DFT results

Formula & Case & Functional & Remark & 31 component of the piezoelectric strain tensor d [pm/V] & 32 component of the piezoelectric strain tensor d [pm/V] & 15 component of the piezoelectric strain tensor d [pm/V] & 24 component of the piezoelectric strain tensor d [pm/V] \\
\hline
Ba,Mo-codoped polar orthorhombic HfO2 (Pca2₁) with 3.12% Ba and 3.12% Mo on the cation sites & zero stress, single Hf30BaMoO64 SQS, single domain, axis 1 ∥ long axis, axis 3 ∥ P (fluorite reference) & DFT-r2SCAN & not checked against measurements; uncertain, as one strain is very soft & -10.9 & -0.9 & -5.6 & 8.2 \\
La–Ti co-doped polar o-phase Hf0.5Zr0.5O2 (Pca2_1) with La on 12.5% and Ti on 6.25% of cation sites, compensated by vacancies on 3.12% of O sites & zero stress, single Hf13Zr13La4Ti2O62 SQS, single domain, axis 1 ∥ long axis, axis 3 ∥ P (fluorite reference) & DFT-r2SCAN & not checked against measurements & -0.3 & -1.3 & 2.1 & 12.3 \\